Computed values

r2SCAN+rVV10 run on Ge(100)-(2×1), with one Cl on each dimer atom, after replacing 1.6 Cl per nm² by F, 1.28 nm² cell (remark: from a provisional projection) finished: average F–Ge ICOHP of added F bonded to 1 Ge = -7.03 eV, ICOBI-derived mean bond order of F–Ge bonds formed by added F having 1 Ge in the first coordination shell = 0.69